Simulation summary

r2SCAN+rVV10 run on V₂MoS₆ [No. 12] finished: nearest-neighbour bond length d(V–S) = 2.27 Å, nearest-neighbour bond length d(Mo–S) = 2.42 Å
DFT (r2SCAN) run on Y4ScIn [P21/m] finished: nearest-neighbour bond length d(Y–In) = 3.12 Å, nearest-neighbour bond length d(Y–Sc) = 3.21 Å, minimum Y–Y interatomic distance = 3.28 Å
r2SCAN+U run on Ce₃BiO₄Cl₄ [No. 25] finished: nearest-neighbour bond length d(Bi–O) = 2.25 Å, nearest-neighbour bond length d(Ce–O) = 2.36 Å, nearest-neighbour bond length d(Ce–Cl) = 3.09 Å
DFT (r2SCAN) run on CrNi₃Sb₄ [No. 164] finished: minimum Ni–Ni interatomic distance = 2.57 Å, nearest-neighbour bond length d(Ni–Sb) = 2.58 Å, nearest-neighbour bond length d(Cr–Ni) = 2.72 Å
DFT (r2SCAN) run on Cs7Cu6F19 [P21/c] finished: nearest-neighbour bond length d(Cu–F) = 1.87 Å, nearest-neighbour bond length d(Cs–F) = 2.96 Å
DFT (r2SCAN) run on SrNb₃S₆ [No. 193] finished: nearest-neighbour bond length d(Nb–S) = 2.48 Å, nearest-neighbour bond length d(Sr–S) = 2.96 Å
DFT (r2SCAN) run on Sr₂Pd₄ZnSi₃ [No. 115] finished: nearest-neighbour bond length d(Pd–Si) = 2.46 Å, nearest-neighbour bond length d(Pd–Zn) = 2.53 Å, nearest-neighbour bond length d(Sr–Zn) = 3.28 Å
DFT (r2SCAN) run on antiperovskite Mn₄N [No. 221] finished: nearest-neighbour bond length d(Mn–N) = 1.99 Å, minimum Mn–Mn interatomic distance = 2.81 Å
DFT (r2SCAN) run on SrIr₃Sn₂ [No. 191] finished: nearest-neighbour bond length d(Ir–Sn) = 2.66 Å, nearest-neighbour bond length d(Sr–Sn) = 3.39 Å
DFT (r2SCAN) run on Ac₃VN₅ [No. 140] finished: nearest-neighbour bond length d(V–N) = 1.80 Å, nearest-neighbour bond length d(Ac–N) = 2.59 Å
DFT (r2SCAN) run on Sc5Mg2Fe2 [Cmce] finished: minimum Fe–Fe interatomic distance = 2.12 Å, nearest-neighbour bond length d(Sc–Fe) = 2.71 Å, nearest-neighbour bond length d(Sc–Mg) = 3.17 Å
DFT (r2SCAN) run on La2Zn2Ga [Cmmm] finished: minimum Zn–Zn interatomic distance = 2.62 Å, nearest-neighbour bond length d(Zn–Ga) = 2.75 Å, minimum La–La interatomic distance = 3.14 Å
DFT (r2SCAN) run on Nb₄GaC₂S [No. 187] finished: nearest-neighbour bond length d(Nb–C) = 2.18 Å, nearest-neighbour bond length d(Nb–S) = 2.59 Å, nearest-neighbour bond length d(Nb–Ga) = 2.83 Å
DFT (r2SCAN) run on Ca₄CuIn [No. 15] finished: nearest-neighbour bond length d(Ca–Cu) = 2.98 Å, nearest-neighbour bond length d(Ca–In) = 3.30 Å
DFT (r2SCAN) run on Ca₃Ni₂PdPt₆ [No. 166] finished: nearest-neighbour bond length d(Ni–Pt) = 2.52 Å, nearest-neighbour bond length d(Pd–Pt) = 2.72 Å, nearest-neighbour bond length d(Ca–Ni) = 3.09 Å, nearest-neighbour bond length d(Ca–Pt) = 3.09 Å
DFT (r2SCAN) run on LaMgPd2In4 [Amm2] finished: nearest-neighbour bond length d(Pd–In) = 2.73 Å, nearest-neighbour bond length d(Mg–Pd) = 2.77 Å, nearest-neighbour bond length d(La–Pd) = 2.87 Å
DFT (r2SCAN) run on Sc₅IrAl₄ [No. 123] finished: nearest-neighbour bond length d(Sc–Ir) = 2.80 Å, nearest-neighbour bond length d(Sc–Al) = 2.91 Å
DFT (r2SCAN) run on ScNb5 [Cmmm] finished: minimum Nb–Nb interatomic distance = 2.79 Å, nearest-neighbour bond length d(Sc–Nb) = 2.94 Å
r2SCAN+rVV10 run on C6H8IN3O2 [P-1] finished: nearest-neighbour bond length d(C–H) = 1.08 Å, nearest-neighbour bond length d(O–N) = 1.24 Å, nearest-neighbour bond length d(C–N) = 1.34 Å, nearest-neighbour bond length d(C–I) = 2.16 Å
DFT (r2SCAN) run on Nb₂Zn₃Ga₃ [No. 47] finished: nearest-neighbour bond length d(Zn–Ga) = 2.72 Å, nearest-neighbour bond length d(Nb–Ga) = 2.75 Å
DFT (r2SCAN) run on RbKBeH₄ [No. 63] finished: nearest-neighbour bond length d(Be–H) = 1.44 Å, nearest-neighbour bond length d(K–H) = 2.72 Å, nearest-neighbour bond length d(Rb–H) = 2.73 Å
DFT (r2SCAN) run on La₃Au₄In₂ [No. 12] finished: nearest-neighbour bond length d(Au–In) = 2.77 Å, nearest-neighbour bond length d(La–Au) = 3.13 Å
r2SCAN+rVV10 run on La₄GeAs₂Te [No. 10] finished: nearest-neighbour bond length d(La–As) = 3.04 Å, nearest-neighbour bond length d(La–Ge) = 3.12 Å, nearest-neighbour bond length d(La–Te) = 3.21 Å
DFT (r2SCAN) run on Zr₂Ni₂Cu₂InAl [No. 115] finished: nearest-neighbour bond length d(Ni–Al) = 2.64 Å, nearest-neighbour bond length d(Zr–Cu) = 2.64 Å, nearest-neighbour bond length d(Zr–Ni) = 2.64 Å, nearest-neighbour bond length d(Cu–In) = 2.76 Å
r2SCAN+rVV10 run on Tl₂TaBr₂Cl₄ [No. 12] finished: nearest-neighbour bond length d(Ta–Cl) = 2.39 Å, nearest-neighbour bond length d(Ta–Br) = 2.59 Å, nearest-neighbour bond length d(Tl–Br) = 3.40 Å
DFT (r2SCAN) run on NbRhCu [No. 107] finished: nearest-neighbour bond length d(Nb–Rh) = 2.66 Å, nearest-neighbour bond length d(Nb–Cu) = 2.69 Å
DFT (r2SCAN) run on V₅FeRu₄ [No. 123] finished: nearest-neighbour bond length d(V–Fe) = 2.53 Å, nearest-neighbour bond length d(V–Ru) = 2.58 Å
DFT (r2SCAN) run on TiFeIrGe [No. 216] finished: nearest-neighbour bond length d(Fe–Ge) = 2.61 Å, nearest-neighbour bond length d(Ti–Fe) = 2.61 Å, nearest-neighbour bond length d(Ti–Ir) = 2.61 Å
DFT (r2SCAN) run on Ta2Nb5Pd2 [P-1] finished: nearest-neighbour bond length d(Ta–Nb) = 2.76 Å, nearest-neighbour bond length d(Nb–Pd) = 2.77 Å, minimum Nb–Nb interatomic distance = 2.79 Å
DFT (r2SCAN) run on HfPd5Cu2 [I4/mmm] finished: nearest-neighbour bond length d(Pd–Cu) = 2.60 Å, nearest-neighbour bond length d(Hf–Pd) = 2.78 Å, minimum Pd–Pd interatomic distance = 2.78 Å
r2SCAN+rVV10 run on C₁₀H₁₈CaCl₂N₂O₄ [No. 14] finished: nearest-neighbour bond length d(N–H) = 1.03 Å, nearest-neighbour bond length d(C–H) = 1.09 Å, nearest-neighbour bond length d(C–O) = 1.25 Å, nearest-neighbour bond length d(H–Cl) = 2.18 Å, nearest-neighbour bond length d(Ca–O) = 2.30 Å
r2SCAN+rVV10 run on C₁₁H₁₆O₆ [No. 4] finished: nearest-neighbour bond length d(H–O) = 0.97 Å, nearest-neighbour bond length d(C–H) = 1.09 Å, nearest-neighbour bond length d(C–O) = 1.21 Å